We ran r²SCAN on AuIrS2 in #166 (300 K) and found that its lattice thermal conductivity is 38 W/(m·K), its lattice thermal conductivity without isotope scattering is 38 W/(m·K), its phonon thermal conductivity κ_ph in grains of size 100 nm is 15 W/(m·K), its lattice component of thermal diffusivity is 20 mm²/s, its volumetric specific heat at constant volume is 1.88 MJ/(m³ K) and its heat-capacity-weighted phonon–phonon linewidth in per cent of frequency is 0.42.
We ran r²SCAN + spin-orbit coupling on conduction electrons in Sr2NI in #166 and found that its thermoelectric power at room temperature and a carrier density of 1e+18 cm⁻³ is -521 uV/K, its thermoelectric power at room temperature and a carrier density of 1e+19 cm⁻³ is -325 uV/K, its thermoelectric power at room temperature and a carrier density of 1e+20 cm⁻³ is -145 uV/K and its thermoelectric power at room temperature and a carrier density of 1e+21 cm⁻³ is -42 uV/K.
We ran r²SCAN on YCuS2 in #156 (remark: without LO-TO splitting) and found that its top zone-centre optical mode is 342 cm⁻¹.
When conduction electrons in Cs2PdI2Br4 in #139 is calculated with r²SCAN + spin-orbit coupling (remark: The undoped crystal's own electrons and holes change the coefficient by 10 μV/K or more up to 10¹⁸ per cm³ at 600 K and up to 10¹⁹ at 900 K, and the second set's often at heavier doping and lower temperature too. Those values hang on the gap, and on giving electrons and holes the same relaxation time. r2SCAN usually makes a gap too narrow. HSE06 gives these bands a gap of 1.02 eV), the thermoelectric power at 600 K and a carrier density of 1e+18 cm⁻³ is -446 uV/K, the thermoelectric power at 600 K and a carrier density of 1e+19 cm⁻³ is -348 uV/K, the thermoelectric power at 600 K and a carrier density of 1e+20 cm⁻³ is -178 uV/K and the thermoelectric power at 600 K and a carrier density of 1e+21 cm⁻³ is -43 uV/K.